Computed values

Calculations on an N dangling bond (backed by two Si and one Ga) with added H near the interface of Si3N4 on the polar faces of GaN (1.4 Å into the amorphous Si3N4 from interface 1, the Ga face, (0001), of GaN against Si3N4) with HSE06 hybrid DFT (remark: one site in one model; a lower structure may be missing; not checked against measurements) yield a defect passivation energy with a reservoir of H2 molecules and a mid-gap Fermi level in GaN (negative for an exothermic reaction) of -1.54 eV.
With HISS, we obtain for an O vacancy with added 2 H near the interface of SiO2 on the polar faces of 4H-SiC (a-SiO2, 3.1 Å from interface 1 with the Si-terminated (0001) face of 4H-SiC) (remark: one site in one model; its depth differs with its charge; not checked against measurements) a reaction energy of defect passivation against molecular H2, with the Fermi level half the band gap above the 4H-SiC valence band edge (positive if endothermic, negative if exothermic) of -1.60 eV.
With HSE06 hybrid DFT, we obtain for V_O + 2 H near the m-HfO2(001)/a-SiO2 interface (d = 5.9 Å from interface 1 into m-HfO2) (remark: one site in one model; its depth differs with its charge; not checked against measurements) a passivation reaction energy (negative if exothermic) exchanging atoms with H2 molecules (Fermi level at mid-gap of monoclinic HfO2) of -1.57 eV.
Calculations on N on Si's site with added H near the interface of SiO2 on Si0.75Ge0.25(001) strained to Si (Si0.75Ge0.25 side of interface 1, d = 3.8 Å) with HSE06 hybrid DFT (remark: one site in one model; the passivant doesn't stay bonded at the defect; not checked against measurements) yield a defect passivation energy with a reservoir of H2 molecules and a mid-gap Fermi level in Si0.75Ge0.25 (negative for an exothermic reaction) of -0.70 eV.
Calculations on V_O–H complex near the a-La2O3/a-SiO2 interface (6.0 Å into the a-SiO2 from interface 1) with HISS (remark: one site in one model; includes a wider rearrangement of the stack; not checked against measurements) yield a reaction energy of passivation with H2 as the atomic reservoir, EF at midgap of amorphous La2O3 (negative if exothermic) of 0.28 eV.
With r2SCAN meta-GGA, we obtain for a V_Si(H)_2 complex in the near-interface region of Si4O5N2 on Si(001) (z = 3.4 Å into Si, with z = 0 at interface 1) (remark: one site in one model; a nearby site is lower; a lower state of another sort isn't counted; a broken-symmetry spin state; not checked against measurements) a ΔE_rxn for passivation (ref. molecular H2, EF at Si midgap, neg. = exothermic) of -1.84 eV.